TS of the ligand exchange HfI4(g) + Al(CH3)3(g) → Hf(CH3)I3(g) + Al(CH3)2I(g), step 2 of the 2-step singlet mechanism
functional: ωB97X-D3(BJ)
r_Al–I (bond formed during the reaction): 2.53 Å
Mayer bond order of the new Al–I bond made by the reaction: 0.87

the transition state of the gas-phase ligand exchange SiH2I2 + AlH3 → SiH3I + AlH2I, singlet path
functional: ωB97X-D3(BJ)
Al···I separation in the nascent bond: 2.63 Å
Mayer bond order of the forming Al-I bond: 0.62

intermediate in the gas-phase exchange of ligands between TiI4 and AlH3 to give TiHI3 and AlH2I, S = 0, new bonds formed and old bonds not yet broken
functional: ωB97X-D3(BJ)
r_Al–I (bond formed during the reaction): 2.51 Å
Mayer bond order of the new Al–I bond made by the reaction: 0.90